Computed values

Formula; Case; Method; Remark; Result
thermal-mode ALD of WSi2, step 1 WCl6, step 2 SiH4, on the Si-terminated tetragonal WSi2(112) growth surface; doses: 10 Pa for 2 s then 100 Pa for 10 s, with 5 s purges; a mean-field microkinetic model on rev-vdW-DF2 (worse than guessing on published processes); "this model missed its lab check; some by-products' volatility is assumed; whether it grows is reversed if a metal atom can join or leave the film with one halogen; saturation is unsure, as dense layers rebuild the surface; no growth of WSi2; that may be false, as this functional puts deposition too far uphill"; "net number of Si atoms deposited per unit area per cycle at 200 °C 0.00 atoms/nm²; net number of W atoms deposited per unit area per cycle at 200 °C 0.00 atoms/nm²"
plasma-free, thermal ALD of TiSi2 on the Si-terminated (111) face of its C54 polymorph, dosing Ti(CH3)Cl3 before Si2H6; doses: 10 Pa for 2 s then 100 Pa for 10 s, with 5 s purges; a mean-field microkinetic model on RPBE//rev-vdW-DF2 (worse than guessing on published processes); "this model missed its lab check; the model has no sink for the precursor's carbon, so any that stays limits growth; saturation is unsure, as dense layers rebuild the surface; no growth of TiSi2; that may be false, as this functional puts deposition too far uphill"; "net number of Si atoms deposited per unit area per cycle at 100 °C 0.00 atoms/nm²; net number of Ti atoms deposited per unit area per cycle at 100 °C 0.00 atoms/nm²; net number of Si atoms deposited per unit area per cycle at 200 °C 0.00 atoms/nm²; net number of Ti atoms deposited per unit area per cycle at 200 °C 0.00 atoms/nm²; net number of Si atoms deposited per unit area per cycle at 300 °C 0.00 atoms/nm²; net number of Ti atoms deposited per unit area per cycle at 300 °C 0.00 atoms/nm²"